r²SCAN+rVV10 run on a-SrTiO3, reaction Ti-O + H2O → Ti-OH + H-O of one molecule with one Ti-O bond, at one 1.83 Å bond picked as typical, with the attacked Ti bonded to 5 O, and the leaving O to 2 Ti and 2 Sr at angles of 90°, 94° and 129° to the bond, with the molecule beside it, before it reacts (remark: a learned potential made the glass; other bonds change too) finished: internuclear distance r between the attacked titanium and the leaving oxygen = 1.88 Å, distance between the attacked Ti and the O of the molecule = 3.24 Å, r(O_mol···H_transferred) = 0.99 Å, leaving O–transferred H separation = 3.36 Å